| crystal | symmetry | case | experimental value | functional | remark | result |
|---|---|---|---|---|---|---|
| Cu3 O2 Tl1 | R-3m | - | - | PBE | - | hole mass (harmonic mean over directions) 0.401 m_e |
| Ge3 O8 Si1 | Immm | under uniaxial strain of -1.2% in the [100] direction | - | PBE | - | hole mass (harmonic mean over directions) 1.357 m_e; energy relative to the unstrained cell 1.854 meV/atom; uniaxial stress, positive in tension -5.338 GPa |
| InGaN2 | P3m1 | - | - | LAK | - | hole mass (harmonic mean over directions) 0.288 m_e |
| O6 Rb1 Sc1 Ti2 | I-42m | - | - | r2SCAN | - | hole mass (harmonic mean over directions) 1.114 m_e |
| Sr2ZrSnS6 | P-3m1 | - | - | PBEsol | - | hole mass (harmonic mean over directions) 0.596 m_e |
| Li7 Na1 O4 | P-43m | - | - | rSCAN | doubtful | hole mass (harmonic mean over directions) 1.583 m_e |
| rock-salt AgCl | Fm-3m | +1.5% uniaxial strain along [110], other dimensions held | - | LDA | doubtful | hole mass (harmonic mean over directions) 0.648 m_e |
| titanium orthosilicate | R3m | - | - | PBE+U | - | hole mass (harmonic mean over directions) 1.594 m_e; energy relative to the F-43m order 14.63 meV/atom |
| Sb1 Sc1 Se2 Te1 | R3m | under uniaxial strain of +2.25% in the [1-100] direction | - | PBE+D2 | - | hole mass (harmonic mean over directions) 0.467 m_e |
| wurtzite CdSe | P63mc | +1.2% biaxial strain in the (0001) plane | unstrained CdSe (P63mc): hole mass = 0.6 m_e | r2SCAN | - | hole mass (harmonic mean over directions) 0.255 m_e; energy relative to the unstrained cell 1.860 meV/atom; mean in-plane stress, positive in tension 0.981 GPa |
| Au2 S4 Sn1 Tl2 | Ibam | - | - | PBEsol | - | hole mass (harmonic mean over directions) 0.991 m_e |
| PbCdSSe | R3m | at 2 GPa | - | revPBE+D3(BJ) | - | hole mass (harmonic mean over directions) 0.434 m_e |
| tetragonal lead titanate | P4mm | at a pressure of 4 GPa | - | r2SCAN | - | hole mass (harmonic mean over directions) 0.476 m_e |
| thortveitite-type indium germanate | - | under uniaxial strain of -2.4% in the [001] direction | - | PBEsol | - | hole mass (harmonic mean over directions) 1.103 m_e; energy relative to the unstrained cell 3.095 meV/atom; uniaxial stress, positive in tension -3.103 GPa |
| Al3P2As | P3m1 | - | - | PBE+D3 | - | hole mass (harmonic mean over directions) 0.315 m_e |
| Al3 In1 P4 | P-43m | (001) in-plane biaxial strain of -0.5% | - | PBEsol | - | hole mass (harmonic mean over directions) 0.356 m_e; energy relative to the unstrained cell 0.411 meV/atom; mean in-plane stress, positive in tension -0.589 GPa |
| Ge1 O6 Ti2 | C222 | - | - | PBE | doubtful | hole mass (harmonic mean over directions) 2.336 m_e |
| Ga1 In1 O6 Sc2 | R3 | under uniaxial strain of -1% in the [0001] direction | - | revPBE | doubtful | hole mass (harmonic mean over directions) 1.462 m_e |
| magnesium metasilicate | R32 | under uniaxial strain of +2.4% in the [1-100] direction | - | PBEsol+D3 | doubtful | hole mass (harmonic mean over directions) 2.529 m_e |
| LaTiNO2 | Pmma | - | - | PBEsol | - | hole mass (harmonic mean over directions) 0.421 m_e |
| W3MoS7Se | P3m1 | -1.5% uniaxial strain along [1-100], other dimensions held | - | PBE | - | hole mass (harmonic mean over directions) 0.874 m_e |
| Hf1 O9 Sr3 Ti2 | Cmmm | (001) in-plane biaxial strain of -2% | - | PBEsol | doubtful | hole mass (harmonic mean over directions) 1.164 m_e |
| Al1 Ga2 N3 | Immm | under uniaxial strain of +1% in the [001] direction | - | r2SCAN | - | hole mass (harmonic mean over directions) 0.600 m_e; energy relative to the unstrained cell 1.284 meV/atom; uniaxial stress, positive in tension 4.392 GPa |
| Ba2 O6 Sn1 Zr1 | Fm-3m | keeping the Ba2TiSnO6 lattice | - | mBJ | doubtful | hole mass (harmonic mean over directions) 1.295 m_e |
| lithium magnesium borate | C2/c | - | - | LDA | doubtful | hole mass (harmonic mean over directions) 2.086 m_e |
| YScAlN3 | P3m1 | - | - | PBE | - | hole mass (harmonic mean over directions) 0.432 m_e |
| GeSi5N8 | Pm | - | - | PBEsol | - | hole mass (harmonic mean over directions) 1.066 m_e |
| F8 Ge1 Pb2 Sn1 | P4mm | - | - | vdW-DF | - | hole mass (harmonic mean over directions) 3.711 m_e |
| Ba1 Hf2 O6 Sr1 | Imm2 | at a pressure of 20 GPa | - | LDA | doubtful | hole mass (harmonic mean over directions) 0.783 m_e |
| S1 Se3 Sn2 | C2/m | (100) in-plane biaxial strain of +2% | - | PBEsol+D3 | doubtful: the gap is so narrow that the bands may be inverted | hole mass (harmonic mean over directions) 0.557 m_e |
| Bi1 Sb1 Se2 Te1 | R3m | - | - | LDA | doubtful: the gap is so narrow that the bands may be inverted | hole mass (harmonic mean over directions) 0.130 m_e |
| tantalum pentoxide | Cmmm | (001) in-plane biaxial strain of +1.6% | - | SCAN | - | hole mass (harmonic mean over directions) 2.156 m_e |